Simulation summary

PET-OMat-S+D3(BJ) (machine-learned potential) run on MgLaNS (P4/mmm, #123) finished: bulk modulus K = 97 GPa
LDA run on Pb4SSeTe2 (R-3m, #166) finished: bulk modulus K = 55 GPa
MACE-MPA-0 (machine-learned potential) run on MgHgS2 (I41/amd) finished: bulk modulus K = 61 GPa
PET-OMat-S (machine-learned potential) run on Mg4BeCdTe6 (Cm, #8) finished: bulk modulus K = 37 GPa
PBEsol run on TaAuAg (P4/nmm, #129) finished: bulk modulus K = 167 GPa
vdW-DF-cx run on Na3H2F (P-3m1, #164) finished: bulk modulus K = 29 GPa
GAM run on Pb3SnSeTe3 (P4/mmm) finished: bulk modulus K = 32 GPa
PET-MAD-S 1.6 (machine-learned potential) run on Sc2HfO5 (Cmcm) finished: bulk modulus K = 163 GPa